Task: estimate the r2SCAN result for a CaYPt(010) slab (Pnma, no. 62).
Answer: surface energy γ 0.84 J m⁻²

Q: What does r2SCAN give for Ta3ReSb12O32 (P1)?
A: The E_form is -1.83 eV/atom.